the gas-phase reaction WF5(NEt2) → WF5 + NEt2 was studied in PBE0-D3(BJ), where its W-N internuclear distance to the outgoing ligand in the undissociated reactant equals 1.915 Å, its cumulative Wiberg-Mayer bond order of the leaving ligand to the remaining fragment equals 1.13, its relaxed bond force constant k_relaxed for the bond that dissociates equals 441 N/m, its net charge on the dissociating ligand in the undissociated reactant from Bader analysis equals -0.21 e and its vertical electronic dissociation energy (unrelaxed fragments) equals 428 kJ/mol.